First-principles data

Formula  Symmetry  System  Method  Calculated electronic band gap [eV]
Mo4SSe7  Pm  +1% uniaxial strain along [100]  PBE0@PBE  1.98
Al4P3As  P-4m2  +2.25% biaxial strain in the (001) plane, other dimensions held  mBJ  2.31